With r2SCAN+rVV10, we obtain for VSb₂Se₄ (C2/m) a vibrational free energy (50 K) of 24 meV/atom, a vibrational free energy (100 K) of 18 meV/atom, a vibrational free energy (200 K) of -7 meV/atom, a vibrational free energy (298 K) of -43 meV/atom, a vibrational free energy (600 K) of -197 meV/atom and a vibrational free energy (1000 K) of -461 meV/atom. Calculations on Ga₂Se₅ (I4/m) with r2SCAN+rVV10 yield a vibrational free energy (50 K) of 27 meV/atom, a vibrational free energy (100 K) of 22 meV/atom, a vibrational free energy (200 K) of 0.0 meV/atom, a vibrational free energy (298 K) of -33 meV/atom, a vibrational free energy (600 K) of -178 meV/atom and a vibrational free energy (1000 K) of -430 meV/atom. Calculations on C4H4CoN2O6V2 (C2/c) with r2SCAN+rVV10 yield a vibrational free energy (50 K) of 149 meV/atom, a vibrational free energy (100 K) of 148 meV/atom, a vibrational free energy (200 K) of 141 meV/atom, a vibrational free energy (298 K) of 130 meV/atom, a vibrational free energy (600 K) of 70 meV/atom and a vibrational free energy (1000 K) of -54 meV/atom. With r2SCAN, we obtain for PdSeO4 (C2/c) a vibrational free energy (50 K) of 72 meV/atom, a vibrational free energy (100 K) of 70 meV/atom, a vibrational free energy (200 K) of 59 meV/atom, a vibrational free energy (298 K) of 41 meV/atom, a vibrational free energy (600 K) of -48 meV/atom and a vibrational free energy (1000 K) of -221 meV/atom. Calculations on LiGaBr4 (P21/c) with r2SCAN+rVV10 yield a vibrational free energy (50 K) of 24 meV/atom, a vibrational free energy (100 K) of 17 meV/atom, a vibrational free energy (200 K) of -10 meV/atom, a vibrational free energy (298 K) of -49 meV/atom, a vibrational free energy (600 K) of -210 meV/atom and a vibrational free energy (1000 K) of -482 meV/atom. Calculations on SmKSe₂ (R3̄m) with r2SCAN+rVV10 yield a vibrational free energy (50 K) of 22 meV/atom, a vibrational free energy (100 K) of 17 meV/atom, a vibrational free energy (200 K) of -8 meV/atom, a vibrational free energy (298 K) of -44 meV/atom, a vibrational free energy (600 K) of -199 meV/atom and a vibrational free energy (1000 K) of -464 meV/atom. With r2SCAN, we obtain for Cu₂Ca₃O₄Cl₂ (I4/mmm) a vibrational free energy (50 K) of 48 meV/atom, a vibrational free energy (100 K) of 46 meV/atom, a vibrational free energy (200 K) of 34 meV/atom, a vibrational free energy (298 K) of 13 meV/atom, a vibrational free energy (600 K) of -92 meV/atom and a vibrational free energy (1000 K) of -289 meV/atom. Calculations on iridium(III) bromide (C2/m) with r2SCAN+rVV10 yield a vibrational free energy (50 K) of 27 meV/atom, a vibrational free energy (100 K) of 21 meV/atom, a vibrational free energy (200 K) of -1 meV/atom, a vibrational free energy (298 K) of -35 meV/atom, a vibrational free energy (600 K) of -181 meV/atom and a vibrational free energy (1000 K) of -435 meV/atom. Calculations on LaGeSbO₆ (P312) with r2SCAN yield a vibrational free energy (50 K) of 70 meV/atom, a vibrational free energy (100 K) of 69 meV/atom, a vibrational free energy (200 K) of 60 meV/atom, a vibrational free energy (298 K) of 44 meV/atom, a vibrational free energy (600 K) of -39 meV/atom and a vibrational free energy (1000 K) of -204 meV/atom. Calculations on AgYTeS (R3̄m) with r2SCAN+rVV10 yield a vibrational free energy (50 K) of 24 meV/atom, a vibrational free energy (100 K) of 18 meV/atom, a vibrational free energy (200 K) of -8 meV/atom, a vibrational free energy (298 K) of -45 meV/atom, a vibrational free energy (600 K) of -202 meV/atom and a vibrational free energy (1000 K) of -470 meV/atom. Calculations on Ca3Sc2Ge3O12 (Ia-3d) with r2SCAN yield a vibrational free energy (50 K) of 71 meV/atom, a vibrational free energy (100 K) of 70 meV/atom, a vibrational free energy (200 K) of 62 meV/atom, a vibrational free energy (298 K) of 48 meV/atom, a vibrational free energy (600 K) of -32 meV/atom and a vibrational free energy (1000 K) of -193 meV/atom. Calculations on RhLa₂CaO₆ (P2₁/c) with r2SCAN yield a vibrational free energy (50 K) of 56 meV/atom, a vibrational free energy (100 K) of 54 meV/atom, a vibrational free energy (200 K) of 43 meV/atom, a vibrational free energy (298 K) of 24 meV/atom, a vibrational free energy (600 K) of -73 meV/atom and a vibrational free energy (1000 K) of -258 meV/atom. With r2SCAN+rVV10, we obtain for IrAg₂KCl₆ (R3̄) a vibrational free energy (50 K) of 27 meV/atom, a vibrational free energy (100 K) of 21 meV/atom, a vibrational free energy (200 K) of -4 meV/atom, a vibrational free energy (298 K) of -40 meV/atom, a vibrational free energy (600 K) of -192 meV/atom and a vibrational free energy (1000 K) of -453 meV/atom. Calculations on YBiO3 (Pnma) with r2SCAN yield a vibrational free energy (50 K) of 50 meV/atom, a vibrational free energy (100 K) of 47 meV/atom, a vibrational free energy (200 K) of 34 meV/atom, a vibrational free energy (298 K) of 11 meV/atom, a vibrational free energy (600 K) of -96 meV/atom and a vibrational free energy (1000 K) of -296 meV/atom. Calculations on B2 ZnY with r2SCAN yield a vibrational free energy (50 K) of 20 meV/atom, a vibrational free energy (100 K) of 14 meV/atom, a vibrational free energy (200 K) of -12 meV/atom, a vibrational free energy (298 K) of -50 meV/atom, a vibrational free energy (600 K) of -211 meV/atom and a vibrational free energy (1000 K) of -483 meV/atom. Calculations on Y2O2Te (Fddd) with r2SCAN yield a vibrational free energy (50 K) of 45 meV/atom, a vibrational free energy (100 K) of 42 meV/atom, a vibrational free energy (200 K) of 27 meV/atom, a vibrational free energy (298 K) of 2 meV/atom, a vibrational free energy (600 K) of -112 meV/atom and a vibrational free energy (1000 K) of -322 meV/atom.